DFT results

r2SCAN+rVV10 gives Br1 Cl3 Cu1 Fr2 in I4mm, No. 107 a formation energy per atom of -1.57 eV per atom.
DFT-r2SCAN predicts that Ag9Au2Zn in P4/mmm has a reflectivity at 450 nm of 79 %, a reflectivity at 550 nm of 86 %, a reflectivity at 633 nm of 94 % and a reflectivity at 650 nm of 95 %.
DFT-HSE06 predicts that the calcium gold tin sulfide CaAu2SnS4 in I222, No. 23 has a calculated minimum direct band gap of 2.44 eV, a calculated SOC-corrected band gap of 1.82 eV and a calculated direct band gap with SOC of 2.36 eV.
DFT-r2SCAN predicts that the magnesium rhodium germanide Mg3Rh4Ge in I4/mmm, No. 139 has a reflectivity at 450 nm of 52 %, a reflectivity at 550 nm of 54 %, a reflectivity at 633 nm of 54 % and a reflectivity at 650 nm of 54 %.
DFT-r2SCAN predicts that intermetallic RhAu2Sn4 in C2/m, No. 12 has an unscreened free-carrier plasma energy ħω_p of 5.39 eV, a minimum unscreened plasma energy over polarizations of 4.30 eV, a lowest-energy plasmon of 13.42 eV, a plasmonic quality factor −ε1/ε2 at 633 nm of 0.18, a percentage of solar radiation absorbed by an opaque slab of 33 % and a visible light transmittance of a 10 nm film of 18 %.
DFT-r2SCAN predicts that intermetallic MnAu5Zn4 in P4/mmm, No. 123 has an electron occupation of the 3d subshell per manganese atom of 5.5, a Mn 3d-band center vs. EF (occupied states) of -3.41 eV, an electron occupation of the 5d subshell per gold atom of 9.8, an Au 5d-band center vs. EF (occupied states) of -5.13 eV, an electron occupation of the 3d subshell per zinc atom of 10 and a Zn 3d-band center vs. EF (occupied states) of -7.90 eV.
r2SCAN+rVV10 predicts that the potassium neptunium bromide K2NpBr6 in P-31m, No. 162 has an electron density-of-states effective mass of 12 m_e, an effective DOS Nc (T = 300 K) of 1e+21 cm⁻³, a ΔE to next CB (same spin) of 0.00 eV, a separation between the spin-up and spin-down conduction band minima of 0.60 eV, a hole eff. mass of 6.4 m_e and an effective hole mass for density of states calculations of 8.7 m_e.
r2SCAN shifted to the HSE06 gap gives Lu3TaO7 in P-1 a direct-transition absorption onset at α = 1 × 10⁴ cm⁻¹ of 5.35 eV, a calculated absorption edge offset above Eg of 0.26 eV, a direct-transition absorption onset at α = 10 × 10⁴ cm⁻¹ of 5.89 eV, a direct contribution to the absorption coefficient at 589 nm of 0.00 per μm and a theoretical maximum power conversion efficiency of a 0.5 μm thick solar cell from direct absorption of 0.0 %.
DFT-r2SCAN predicts that intermetallic Ca3Ag2 in Immm, No. 71 has an ε1 at 633 nm of -12 and an imaginary part of the dielectric function at 633 nm of 6.3.
DFT-r2SCAN predicts that Hf3NiRh2Ga2Al in Amm2 has an average interband contribution to Im(ε) in the 800–2500 nm range of 24.
DFT-r2SCAN predicts that intermetallic Am2Pd2Zn in Immm, No. 71 has an imaginary part of the interband dielectric function at 0.5 eV of 48, an imaginary part of the interband dielectric function at 0.75 eV of 39, an imaginary part of the interband dielectric function at 1 eV of 37, an imaginary part of the interband dielectric function at 1.25 eV of 26, an imaginary part of the interband dielectric function at 1.5 eV of 19 and an imaginary part of the interband dielectric function at 2 eV of 15.
DFT-r2SCAN predicts that HfTi4N4 in I4/m has a reflectivity at 450 nm of 56 %, a reflectivity at 550 nm of 68 %, a reflectivity at 633 nm of 65 % and a reflectivity at 650 nm of 63 %.
r2SCAN with spin–orbit coupling predicts that RbLiMo3O10 in Pnma has a bandgap (r2SCAN, SOC included) of 3.08 eV.
DFT-r2SCAN gives Sc2Pt3Al9 in C2/c a magnetization of 0.053 T and a spin polarization at the Fermi level of 87 %.
r2SCAN+rVV10 predicts that the potassium sodium magnesium bromide K3Na3MgBr8 in R-3m, No. 166 has an average net Bader charge per K atom of 0.83 e, an average net Bader charge per Na atom of 0.88 e, an average net Bader charge per Mg atom of 1.72 e and an average net Bader charge per Br atom of -0.86 e.
r2SCAN+U+rVV10 predicts that Fr2MnCl6 in Fm-3m has an average net Bader charge per Fr atom of 0.89 e, an average net Bader charge per Mn atom of 1.67 e and an average net Bader charge per Cl atom of -0.57 e.